| Compound | Method | Dipole moment [D] | E$_{HOMO}$ [eV] | Calculated ε$_{LUMO}$ − ε$_{HOMO}$ [eV] | Zero point energy [kJ/mol] | Entropy at 298 K and standard pressure [J/(mol K)] | Calculated harmonic wavenumber of the strongest IR absorption band [cm-1] |
|---|---|---|---|---|---|---|---|
| gaseous BiCl2(SH) | PBE0-D3(BJ) | 2.97 | -7.84 | 5.58 | 28.5 | 372 | 320 |